DFT results

HISS predicts that a neutral As vacancy (8-fold site) in BaSrZnAs2 (space group Cmc21) (30-atom cell) has a calculated maximum bandgap in the neighbourhood of the Fermi energy of 0.465 eV, a calculated E_LUMO − E_HOMO of 0.371 eV, a total spin magnetic moment of the cell of 1 μ_B and a maximum spin magnetic moment on a single atom of 0.142 μ_B.